Computed values

With DFT-PBEsol, we obtain for the (101̄0) facet of Pt₂CuAl₆ (P3̄m1) (thickness t = 7.2 Å) a WF of 4.43 eV.